Simulation summary

We ran PBE0-D3(BJ)/SMD//B3LYP-D4 on the aqueous cleavage of the Si-H bond of SiH(SiH3)2-H (a cluster model of silicon) by HF (no further explicit waters, etchant at 1 mol/L, direct path with no adduct) (remark: this method missed its lab check; the change with temperature is unreliable) and found that its common logarithm of the transition-state theory (TST) rate per bond per second in 1 molar etchant at 80 °C is -13.0.
When the aqueous oxidation of the Si-Ge bond of SiH2(GeH3)-GeH3 (a cluster model of SiGe) by Br2 (3 further explicit waters, etchant at 1 mol/L, one-step oxidation) is calculated with PBE0-D3(BJ)/SMD//B3LYP-D4 (remark: this method missed its lab check; the change with temperature is unreliable; ωB97M-V's barriers for Ge and SiGe are far above those from measured etch rates), the common logarithm of the transition-state theory (TST) rate per bond per second in 1 molar etchant at 80 °C is 0.7.
We ran LC-ωPBE-D3(BJ)/SMD//B3LYP-D4 on aqueous-phase Si–O bond cleavage by H2O in a Si(CH3)2F-OSiH3 cluster model of low-k organosilicate glass (extra explicit H2O: 3, medium: pure water, mechanism: associative) (remark: this method missed its lab check; the change with temperature is unreliable) and found that its log10 k (Eyring, per bond, k in s⁻¹, 80 °C, pure water) is -2.4 and its log10 k (Eyring, per bond, k in s⁻¹, 160 °C, pure water) is -1.1.
When the aqueous cleavage of the Si-Ge bond of SiH3-GeH3 (a cluster model of SiGe) by HF with H3O⁺ (3 further explicit waters, etchant at 1 mol/L, its parts already together, direct path with no adduct) is calculated with r2SCAN-D4/SMD//B3LYP-D4 (remark: this method missed its lab check; the change with temperature is unreliable; ωB97M-V's barriers for Ge and SiGe are far above those from measured etch rates), the base-10 logarithm of the per-bond Eyring rate in s⁻¹ at 80 °C and a pre-associated etchant concentration of 1 mol L⁻¹ is -5.9.
When aqueous Sc-N scission with F⁻ as the etching species (ScF2(H2O)-NHSc(OH)2(H2O) cluster for ScN) (3 additional explicit H₂O, etchant at 1 mol L⁻¹, path starting with binding of the new group at the metal center) is calculated with r2SCAN-D4/SMD//B3LYP-D4 (remark: this method missed its lab check; the change with temperature is unreliable; the metal has fewer neighbors than in many solids, so may react far more easily than its film; the metal may hold too few waters; ωB97M-V's barriers on metals are below measured ones; forms with a further bridge, which can be much lower, were left out), the common logarithm of the transition-state theory (TST) rate per bond per second in 1 molar etchant at 80 °C is 6.1.
When the wet-etch step in which H3PO4 in water breaks the Al-P bond of the AlP cluster model Al(OH)2(H2O)-PH2 (3 additional explicit H₂O, etchant at 1 mol L⁻¹, path starting with binding of the new group at the metal center) is calculated with r2SCAN-D4/SMD//B3LYP-D4 (remark: this method missed its lab check; the change with temperature is unreliable; the metal has fewer neighbors than in many solids, so may react far more easily than its film; the metal may hold too few waters; ωB97M-V's barriers on metals are below measured ones), the common logarithm of the transition-state theory (TST) rate per bond per second in 1 molar etchant at 80 °C is 10.0 and the common logarithm of the transition-state theory (TST) rate per bond per second in 1 molar etchant at 160 °C is 10.5.
When the aqueous cleavage of the Si-O bond of Si(CH3)(OH)2-OSiH3 (a cluster model of a low-k organosilicate) by water (4 further explicit waters, in pure water, associative path) is calculated with r2SCAN-D4/SMD//B3LYP-D4 (remark: this method missed its lab check; the change with temperature is unreliable), the log10 k (Eyring, per bond, k in s⁻¹, 80 °C, pure water) is -1.8 and the log10 k (Eyring, per bond, k in s⁻¹, 160 °C, pure water) is -1.0.
We ran ωB97M-V/C-PCM//B3LYP-D4 on the aqueous cleavage of the Zn-O bond of Zn(OH)(H2O)2-OGa(OH)2(H2O) (a cluster model of an oxide of In, Ga, Zn or Sn, such as IGZO or ITO) by oxalic acid (3 further explicit waters, etchant at 1 mol/L, a path on which the metal first binds the new group) (remark: this method missed its lab check; the change with temperature is unreliable; the metal has fewer neighbors than in many solids, so may react far more easily than its film; the metal may hold too few waters; ωB97M-V's barriers on metals are below measured ones; forms with a further bridge, which can be much lower, were left out) and found that its common logarithm of the transition-state theory (TST) rate per bond per second in 1 molar etchant at 80 °C is 6.3.
When the aqueous cleavage of the Ga-O bond of Ga(OH)2(H2O)-OGa(OH)2(H2O) (a cluster model of Ga2O3) by NH2OH (by its O) (3 further explicit waters, etchant at 1 mol/L, a path on which the metal first binds the new group) is calculated with r2SCAN-D4/SMD//B3LYP-D4 (remark: this method missed its lab check; the change with temperature is unreliable; the metal has fewer neighbors than in many solids, so may react far more easily than its film; the metal may hold too few waters; ωB97M-V's barriers on metals are below measured ones; forms with a further bridge, which can be much lower, were left out), the common logarithm of the transition-state theory (TST) rate per bond per second in 1 molar etchant at 80 °C is 8.9.
When the aqueous oxidation of the Si-Si bond of Si(NH2)3-SiH3 (a cluster model of silicon-rich nitride) by H2O2 (reactants plus 3 explicit H2O, etchant conc. 1 M, multistep oxidative route) is calculated with r2SCAN-D4/SMD//B3LYP-D4 (remark: this method missed its lab check; the change with temperature is unreliable), the common logarithm of the transition-state theory (TST) rate per bond per second in 1 molar etchant at 80 °C is 5.5.
We ran r2SCAN-D4/SMD//B3LYP-D4 on aqueous Sn-O scission with H2O2 as the etching species (no O-O cleavage, Sn(OH)2F-OSn(OH)3 cluster for SnO2) (3 additional explicit H₂O, etchant at 1 mol L⁻¹, path starting with binding of the new group at the metal center) (remark: this method missed its lab check; the change with temperature is unreliable; the metal has fewer neighbors than in many solids, so may react far more easily than its film; the metal may hold too few waters; ωB97M-V's barriers on metals are below measured ones; forms with a further bridge, which can be much lower, were left out) and found that its common logarithm of the transition-state theory (TST) rate per bond per second in 1 molar etchant at 80 °C is 5.5.
We ran r2SCAN-D4/SMD//B3LYP-D4 on the aqueous cleavage of the Si-O bond of SiF3-OTi(OH)3 (a cluster model of a silicate of Ti) by F⁻ (3 further explicit waters, etchant at 1 mol/L, associative path) (remark: this method missed its lab check; the change with temperature is unreliable; the metal has fewer neighbors than in many solids, so may react far more easily than its film; the metal may hold too few waters; forms with a further bridge, which can be much lower, were left out) and found that its common logarithm of the transition-state theory (TST) rate per bond per second in 1 molar etchant at 80 °C is 5.1.
We ran DLPNO-CCSD(T)/CBS//B3LYP-D4 plus ωB97M-V/SMD solvation on the aqueous cleavage of the Si-B bond of SiH2(OH)-BH3⁻ (a cluster model of boron-doped silicon) by HF with H3O⁺ (direct mechanism with no adduct intermediate, 3 additional explicit waters, preformed etchant complex at 1 mol/L) (remark: this method missed its lab check; the change with temperature is unreliable) and found that its base-10 logarithm of the per-bond Eyring rate in s⁻¹ at 80 °C and a pre-associated etchant concentration of 1 mol L⁻¹ is 1.7.
We ran LC-ωPBE-D3(BJ)/SMD//B3LYP-D4 on the aqueous cleavage of the Zr-O bond of Zr(OH)3-OZr(OH)3 (a cluster model of ZrO2) by H3PO4 (2 further explicit waters, etchant at 1 mol/L, a path on which the metal first binds the new group) (remark: this method missed its lab check; the change with temperature is unreliable; another path, with a much lower barrier, may be taken instead; the metal has fewer neighbors than in many solids, so may react far more easily than its film; the metal may hold too few waters; ωB97M-V's barriers on metals are below measured ones; forms with a further bridge, which can be much lower, were left out) and found that its common logarithm of the transition-state theory (TST) rate per bond per second in 1 molar etchant at 80 °C is 5.6 and its common logarithm of the transition-state theory (TST) rate per bond per second in 1 molar etchant at 160 °C is 7.0.
When Si-N bond cleavage in Si(NH2)2(OH)-NH2 (silicon nitride cluster model) by HO2⁻ in water, O-O bond of HO2⁻ retained (3 extra explicit H2O, [etchant] = 1 M, associative pathway) is calculated with PBE0-D3(BJ)/SMD//B3LYP-D4 (remark: this method missed its lab check; the change with temperature is unreliable; ωB97M-V's Si-N barriers are far below those from measured etch rates), the common logarithm of the transition-state theory (TST) rate per bond per second in 1 molar etchant at 80 °C is 5.6.
When the aqueous cleavage of the B-O bond of [BF3-OSiH3]⁻ (a cluster model of borosilicate glass) by acid hydrolysis with H3O⁺ (reactants plus 3 explicit H2O, etchant conc. 1 M, direct non-adduct route) is calculated with r2SCAN-D4/SMD//B3LYP-D4 (remark: this method missed its lab check; the change with temperature is unreliable), the common logarithm of the transition-state theory (TST) rate per bond per second in 1 molar etchant at 80 °C is -3.1 and the common logarithm of the transition-state theory (TST) rate per bond per second in 1 molar etchant at 160 °C is -1.5.
We ran LC-ωPBE-D3(BJ)/SMD//B3LYP-D4 on the reaction of the HF2⁻ anion with Zr(OH)F2–OZr(OH)3 (model compound for ZrO2) that cleaves the Zr–O linkage in water (3 additional explicit H₂O, etchant at 1 mol L⁻¹, path starting with binding of the new group at the metal center) (remark: this method missed its lab check; the change with temperature is unreliable; the metal has fewer neighbors than in many solids, so may react far more easily than its film; the metal may hold too few waters; ωB97M-V's barriers on metals are below measured ones; forms with a further bridge, which can be much lower, were left out) and found that its common logarithm of the transition-state theory (TST) rate per bond per second in 1 molar etchant at 80 °C is 5.7.
We ran ωB97M-V/C-PCM//B3LYP-D4 on the Si–Si cleavage step in silicon wet etching by aqueous HF2⁻ with NH4⁺ (cluster model SiH2(OH)-SiH3) (3 additional explicit water molecules, 1 M preassociated etchant, associative pathway) (remark: this method missed its lab check; the change with temperature is unreliable; rough, as its top isn't a saddle) and found that its base-10 logarithm of the per-bond Eyring rate in s⁻¹ at 80 °C and a pre-associated etchant concentration of 1 mol L⁻¹ is -0.2.
When the aqueous cleavage of the Si-N bond of Si(NH2)3-NH2 (a cluster model of silicon nitride) by HF2⁻ (4 further explicit waters, etchant at 1 mol/L, associative path) is calculated with PBE0-D3(BJ)/SMD//B3LYP-D4 (remark: this method missed its lab check; the change with temperature is unreliable; ωB97M-V's Si-N barriers are far below those from measured etch rates), the common logarithm of the transition-state theory (TST) rate per bond per second in 1 molar etchant at 80 °C is 6.6.
We ran PBE0-D3(BJ)/SMD//B3LYP-D4 on the H3PO4-facilitated splitting of the Si–N linkage of Si(NH2)2F-NHSiH3 (a molecular model of silicon nitride) by water in aqueous media (3 extra explicit H2O, [etchant] = 1 M, associative pathway) (remark: this method missed its lab check; the change with temperature is unreliable; probably overstates the barrier, as another protonated group would leave first; another of the molecules may react from a side branch more easily; ωB97M-V's Si-N barriers are far below those from measured etch rates) and found that its common logarithm of the transition-state theory (TST) rate per bond per second in 1 molar etchant at 80 °C is 3.0 and its common logarithm of the transition-state theory (TST) rate per bond per second in 1 molar etchant at 160 °C is 4.7.
We ran PBE0-D3(BJ)/SMD//B3LYP-D4 on the aqueous cleavage of the Si-O bond of Si(CH2CH2CF3)(OH)2-OSiH3 (a cluster model of a low-k film or a silane's monolayer) by water (3 further explicit waters, in pure water, associative path) (remark: this method missed its lab check; the change with temperature is unreliable) and found that its log10 k (Eyring, per bond, k in s⁻¹, 80 °C, pure water) is -3.5 and its log10 k (Eyring, per bond, k in s⁻¹, 160 °C, pure water) is -2.4.
When the aqueous cleavage of the Si-H bond of SiH2(GeH3)-H (a cluster model of SiGe) by NH2O⁻ (3 further explicit waters, etchant at 1 mol/L, associative path) is calculated with LC-ωPBE-D3(BJ)/SMD//B3LYP-D4 (remark: this method missed its lab check; the change with temperature is unreliable), the common logarithm of the transition-state theory (TST) rate per bond per second in 1 molar etchant at 80 °C is 0.4.
We ran ωB97M-V/C-PCM//B3LYP-D4 on the aqueous Si(NH2)(OH)2-OSiH3 + HF + H3O⁺ reaction (Si–O cleavage, silicon oxynitride cluster model) (3 additional explicit water molecules, 1 M preassociated etchant, associative pathway) (remark: this method missed its lab check; the change with temperature is unreliable; probably overstates the barrier, as another protonated group would leave first) and found that its base-10 logarithm of the per-bond Eyring rate in s⁻¹ at 80 °C and a pre-associated etchant concentration of 1 mol L⁻¹ is 8.7.
We ran r2SCAN-D4/SMD//B3LYP-D4 on the H3O⁺-assisted cleavage of the Si–N bond of Si(NHSiH3)2(OH)-NHSiH3 (a Si3N4 model cluster) by H3PO4 in water (3 additional explicit water molecules, 1 M preassociated etchant, associative pathway) (remark: this method missed its lab check; the change with temperature is unreliable; ωB97M-V's Si-N barriers are far below those from measured etch rates) and found that its base-10 logarithm of the per-bond Eyring rate in s⁻¹ at 80 °C and a pre-associated etchant concentration of 1 mol L⁻¹ is 3.7 and its base-10 logarithm of the per-bond Eyring rate in s⁻¹ at 160 °C and a pre-associated etchant concentration of 1 mol L⁻¹ is 3.4.